crystal, space group, theory, colour CIELAB (L*), colour CIELAB (a*), colour CIELAB (b*), colour CIELAB (C*)
tetragonal La₂Pd₄GeP₃, #99, r2SCAN, 73, -3, 1, 3
rock-salt zirconium(III) nitride, -, r2SCAN, 97, -2, 9, 9
orthorhombic Ca₂Rh₂AsP, #26, r2SCAN, 75, -3, -1, 3
tetragonal Sc₂VGaN, #123, r2SCAN, 78, -4, 9, 10
Cu12Au3Zn, P4/mmm, r2SCAN, 85, 2, 10, 11
tetragonal Pt₃Ga, #127, r2SCAN, 82, 0.00, -3, 3
Ti3NbGa2C2, P3m1, r2SCAN, 76, 0.00, -1, 1
Ta3Mo5, P2/m, r2SCAN, 80, 2, 0.00, 2
monoclinic La₆P₂SeS₃, #12, r²SCAN+rVV10, 43, -8, -22, 23
rhombohedral Ta₁₂W, #166, r2SCAN, 82, 1, 4, 4
tetragonal ScRh₂Sn, #123, r2SCAN, 75, -3, 0.00, 3
tetragonal SrMg₂Si, #129, r2SCAN, 78, -6, -3, 7